Calculated properties

BaPtAgSn2 (P4/nmm)
functional: DFT (r2SCAN)
interband ε2 (0.5 eV): 48
interband ε2 (0.75 eV): 28
interband ε2 (1 eV): 25
interband ε2 (1.25 eV): 21
interband ε2 (1.5 eV): 19
interband ε2 (2 eV): 13

Ca5Ni2As (I4/mcm)
functional: DFT (r2SCAN)
interband ε2 (0.5 eV): 30
interband ε2 (0.75 eV): 29
interband ε2 (1 eV): 24
interband ε2 (1.25 eV): 17
interband ε2 (1.5 eV): 11
interband ε2 (2 eV): 11